We ran PBEsol on Pd6GeSi2 (P-62m) (+2% biaxial strain in the (0001) plane) (remark: doubtful) and found that its strain energy per atom is 3.684 meV atom⁻¹.

We ran PET-OMAD-S (machine-learned potential) on AuCu5Sn4Bi2 (Cm) (-2.25% biaxial strain in the (001) plane) and found that its strain energy per atom is 8.375 meV atom⁻¹ and its direction-averaged in-plane stress σ_ip (positive for tension) is -3.036 GPa.

We ran SevenNet-0+D3(BJ) (machine-learned potential) on RuZrN2 (R-3m) (-3% uniaxial strain along [11-20]) and found that its strain energy per atom is -1.047 meV atom⁻¹ and its σ (uniaxial, tension positive) is 1.852 GPa.

We ran PET-MAD-S 1.6 (machine-learned potential) on GeSi7 (P-43m) (-3.6% biaxial strain in the (001) plane) and found that its strain energy per atom is 25.45 meV atom⁻¹ and its direction-averaged in-plane stress σ_ip (positive for tension) is -5.817 GPa.

When ZnCo3Si5 (P3m1) (+3.6% biaxial strain in the (0001) plane, other dimensions held) is calculated with PET-OMAD-S (machine-learned potential), the strain energy per atom is 35.78 meV atom⁻¹ and the direction-averaged in-plane stress σ_ip (positive for tension) is 11.53 GPa.

When Cu2O (R-3m) (+2.4% uniaxial strain along [1-100]) is calculated with PBEsol, the strain energy per atom is -0.104 meV atom⁻¹ and the σ (uniaxial, tension positive) is -0.131 GPa.

When Bi2AgS3Br (P2_1/m) (-1.2% uniaxial strain along [100]) is calculated with SevenNet-0 (machine-learned potential), the strain energy per atom is 0.187 meV atom⁻¹ and the σ (uniaxial, tension positive) is -0.200 GPa.

We ran PET-OMat-S (machine-learned potential) on emplectite BiCuS2 (+1.2% biaxial strain in the (001) plane) and found that its strain energy per atom is 1.263 meV atom⁻¹ and its direction-averaged in-plane stress σ_ip (positive for tension) is 0.733 GPa.

We ran PBE+D3(BJ) on PtSnS4 (P2/m) (-1.5% biaxial strain in the (001) plane) and found that its strain energy per atom is 3.277 meV atom⁻¹ and its direction-averaged in-plane stress σ_ip (positive for tension) is -1.701 GPa.

When Al2GaP2As (Cm) (+1% biaxial strain in the (001) plane) is calculated with GFN1-xTB (tight binding), the strain energy per atom is 2.061 meV atom⁻¹ and the direction-averaged in-plane stress σ_ip (positive for tension) is 1.464 GPa.

We ran optB88-vdW on HgCdSe2 (P3m1) (+2.4% uniaxial strain along [1-100], other dimensions held) and found that its strain energy per atom is 3.269 meV atom⁻¹ and its σ (uniaxial, tension positive) is 1.410 GPa.

We ran PET-OMat-S (machine-learned potential) on WHfO5 (Pmn2_1) (+2% biaxial strain in the (010) plane, other dimensions held) and found that its strain energy per atom is 13.78 meV atom⁻¹ and its direction-averaged in-plane stress σ_ip (positive for tension) is 7.122 GPa.

We ran PBE on HfGeSi4N8 (I-4) (-4.5% biaxial strain in the (001) plane) and found that its strain energy per atom is 34.09 meV atom⁻¹ and its direction-averaged in-plane stress σ_ip (positive for tension) is -10.91 GPa.

When V2AlC MAX phase (P63/mmc) (+3% uniaxial strain along [0001], other dimensions held) is calculated with PET-OMat-S (machine-learned potential), the strain energy per atom is 9.774 meV atom⁻¹ and the σ (uniaxial, tension positive) is 8.578 GPa.

We ran PET-OMat-S (machine-learned potential) on Fe2CoNi (P2/m) (+2% uniaxial strain along [010], other dimensions held) and found that its strain energy per atom is 4.450 meV atom⁻¹ and its σ (uniaxial, tension positive) is 6.098 GPa.

When In2CTe (R3m) (+1.5% biaxial strain in the (0001) plane) is calculated with PET-MAD-S 1.6 (machine-learned potential), the strain energy per atom is 4.294 meV atom⁻¹ and the direction-averaged in-plane stress σ_ip (positive for tension) is 1.822 GPa.

We ran Tersoff (force field) on SiGe (I-4m2) (-1.6% biaxial strain in the (001) plane) and found that its strain energy per atom is 5.209 meV atom⁻¹ and its direction-averaged in-plane stress σ_ip (positive for tension) is -2.480 GPa.

When GeSiO4 (Cc) (-2.4% biaxial strain in the (001) plane) is calculated with PET-MAD-S 1.6 (machine-learned potential), the strain energy per atom is 3.808 meV atom⁻¹ and the direction-averaged in-plane stress σ_ip (positive for tension) is -1.685 GPa.

We ran vdW-DF-C09 on Ga5As4Sb (R3m) (-3% biaxial strain in the (10-10) plane, other dimensions held) and found that its strain energy per atom is 22.07 meV atom⁻¹ and its direction-averaged in-plane stress σ_ip (positive for tension) is -5.219 GPa.

We ran PBE on PtTiSi (F-43m) (-0.8% biaxial strain in the (001) plane) and found that its strain energy per atom is 1.393 meV atom⁻¹ and its direction-averaged in-plane stress σ_ip (positive for tension) is -1.618 GPa.

We ran PBEsol on Li6PBi (P-6m2) (+0.75% biaxial strain in the (0001) plane) and found that its strain energy per atom is 0.588 meV atom⁻¹ and its direction-averaged in-plane stress σ_ip (positive for tension) is 0.696 GPa.

When Gd2O2Se (P-3m1) (-3.6% uniaxial strain along [0001], other dimensions held) is calculated with MACE-MPA-0 (machine-learned potential), the strain energy per atom is 14.26 meV atom⁻¹ and the σ (uniaxial, tension positive) is -7.148 GPa.

When zinc-blende InP (-2.25% uniaxial strain along [110], other dimensions held) is calculated with Vashishta (force field), the strain energy per atom is 4.819 meV atom⁻¹ and the σ (uniaxial, tension positive) is -2.759 GPa.

We ran GFN1-xTB (tight binding) on Al3PAs2 (P3m1) (-3% uniaxial strain along [11-20]) and found that its strain energy per atom is 5.687 meV atom⁻¹ and its σ (uniaxial, tension positive) is -2.901 GPa.

We ran LDA on B2NP (P3m1) (+1% biaxial strain in the (11-20) plane) and found that its strain energy per atom is 3.231 meV atom⁻¹ and its direction-averaged in-plane stress σ_ip (positive for tension) is 5.952 GPa.

When tetragonal TiBaO3 (P4mm) (+1.5% biaxial strain in the (100) plane) is calculated with PBEsol, the strain energy per atom is 3.822 meV atom⁻¹ and the direction-averaged in-plane stress σ_ip (positive for tension) is 3.226 GPa.

When AlIn2As3 (P3m1) (-2% uniaxial strain along [1-100]) is calculated with PBEsol, the strain energy per atom is 2.838 meV atom⁻¹ and the σ (uniaxial, tension positive) is -1.628 GPa.

We ran PET-MAD-S 1.6 (machine-learned potential) on GeZrO4 (Cmmm) (+2% uniaxial strain along [010], other dimensions held) and found that its strain energy per atom is 6.382 meV atom⁻¹ and its σ (uniaxial, tension positive) is 8.880 GPa.

We ran r2SCAN on zinc-blende InSb (F-43m) (-1.2% uniaxial strain along [111]) and found that its strain energy per atom is 1.070 meV atom⁻¹ and its σ (uniaxial, tension positive) is -0.832 GPa.

We ran PBEsol+D3 on LiNaS2 (P3m1) (+0.5% biaxial strain in the (0001) plane) and found that its strain energy per atom is 0.251 meV atom⁻¹ and its direction-averaged in-plane stress σ_ip (positive for tension) is 0.425 GPa.

We ran MACE-MPA-0 (machine-learned potential) on YScGa4N6 (Cm) (-2.4% biaxial strain in the (001) plane) and found that its strain energy per atom is 12.72 meV atom⁻¹ and its direction-averaged in-plane stress σ_ip (positive for tension) is -6.937 GPa.

When AlV4C3 MAX phase (+3% biaxial strain in the (0001) plane) is calculated with CHGNet 0.3.0 (machine-learned potential), the strain energy per atom is 15.54 meV atom⁻¹ and the direction-averaged in-plane stress σ_ip (positive for tension) is 7.951 GPa.